DFT results

According to r²SCAN+rVV10//rev-vdW-DF2, the cyclic adsorbate cyclo[C(O)CCHCH2CHCCH2CH2] on a Pt(111) slab (remark: the same calculation in rev-vdW-DF2 missed its lab check) has a formation energy (against H2O(g), CH4(g) and H2(g)) of 8.25 eV.
According to r2SCAN, an extra hydrogen atom in an interstitial position near the boundary between HfO2/SiO2 and the (001) face of Si0.75Ge0.25 strained to match silicon (1.4 Å into the amorphous SiO2 from interface 1, the upper (001) face of Si0.75Ge0.25 against SiO2, bonded to 2 Si at charge +1, bonded to 1 Si at charge -1, Fermi level at the VBM of Si0.75Ge0.25, against H2 molecules) (remark: one site in one model; its rebonding leaves an atom further out short of a bond; not checked against measurements) has a formation energy (charge 0) of 0.97 eV and a formation energy (charge -1) of 1.45 eV.
At the rev-vdW-DF2 level, OH adsorbed on Rh(111) precovered with 1.3 hfac per nm² (1.57 nm² cell, hfac: hexafluoroacetylacetonate) (remark: this method missed its lab check on clean surfaces) shows a formation energy (against H2O(g) and H2(g)) of -0.19 eV.
At the HISS level, a near-interface V_Si at Al2O3/4H-SiC(0001) (0.8 Å into the 4H-SiC from interface 1, the Si face, (0001), of 4H-SiC against Al2O3, at a site bonded to 3 C + 1 O, Fermi level at the VBM of 4H-SiC, against Si) (remark: one site in one model; includes a wider rearrangement of the stack; not checked against measurements) shows a formation energy (charge -2) of 12.41 eV.
According to HISS, a C vacancy near the interface of SiO2 on 4H-SiC(11-20) (0.7 Å into the 4H-SiC from interface 1, at a site bonded to 4 Si, Fermi level at the VBM of 4H-SiC, against graphite) (remark: one site in one model; the defect moves or rebonds away from this site; includes a wider rearrangement of the stack; not checked against measurements) has a formation energy (charge 0) of 2.82 eV.
At the r2SCAN level, interstitial hydrogen near the interface of a HfO2 layer on In-terminated InAs(001) (2.1 Å into the InAs from interface 1, the upper cation-terminated (001) face of InAs against HfO2, bonded to 1 As at charge +1, bonded to 1 In at charge -1, Fermi level at the VBM of InAs, against H2 molecules) (remark: one site in one model; not checked against measurements) shows a formation energy (charge +1) of 0.19 eV, a formation energy (charge 0) of 1.06 eV and a formation energy (charge -1) of 1.72 eV.
At the HSE06 level, nitrogen substituting for oxygen near the interface of amorphous Al2O3 on amorphous InGaZnO4 (0.6 Å into the amorphous InGaZnO4 from interface 2, at a site bonded to 1 Al + 1 Ga + 1 In, Fermi level at the VBM of amorphous InGaZnO4, against N2 molecules and O2 molecules) (remark: one site in one model; not converged with the cell's size; not checked against measurements) shows a formation energy (charge +1) of 2.65 eV.
According to rev-vdW-DF2, SiHI2 adsorbed on Si-terminated TaSi2(10-12) precovered with 6.5 I per nm² (1.53 nm² cell) (remark: this method missed its lab check on clean surfaces; the surface itself rearranges; the layer rearranges into a higher form than its reference, and a lower one may exist; the search may have missed a lower arrangement of the layer) has a formation energy (against HI(g), SiH4(g) and H2(g)) of -1.00 eV.
At the rev-vdW-DF2 level, AlCpCl adsorbed on Al/Cu-terminated η2-CuAl(001) (axes b < c < a) (remark: this method missed its lab check) shows a formation energy (against Al(s), CH4(g), HCl(g) and H2(g)) of 3.56 eV.
According to HISS, N_O in amorphous In-Ga-Zn-O (In:Ga:Zn = 1:1:4) (host O site (original neighbors: Ga 1.83 Å, Zn 1.98 Å, In 2.05 Å), Fermi level: CBM, references: 1/2 N2, 1/2 O2) (remark: a learned potential made the glass; not checked against measurements, and a related check on crystals missed; one site in one model; includes a lasting rearrangement of the glass) has a formation energy (charge +1) of 5.57 eV.
At the r²SCAN+rVV10//rev-vdW-DF2 level, atomic H adsorbed on Si-terminated NiSi2(111) precovered with 7.8 H per nm² (1.15 nm² cell) (remark: the same calculation in rev-vdW-DF2 missed its lab check on clean surfaces) shows a formation energy (against H2(g)) of 0.02 eV and a change in adsorption energy from the clean surface (positive if weaker) of 0.43 eV.
At the optB88-vdW//rev-vdW-DF2 level, CH3O adsorbed on Ru(10-15) precovered with 1.2 chd per nm² (1.69 nm² cell, chd: 1,3-cyclohexadiene) (remark: the same calculation in rev-vdW-DF2 missed its lab check on clean surfaces) shows a formation energy (against CH4(g), H2O(g) and H2(g)) of -0.01 eV.